Hg2SSe in P-4m2, #115; GGA-PBEsol; mass per unit volume: 7.789 g/cc; average distance from each atom to its closest neighbor: 2.587 angstrom; unit-cell parameter a: 4.256 angstrom; length of lattice vector c: 6.027 angstrom; average of the 4 shortest interatomic distances from the Hg site: 2.608 angstrom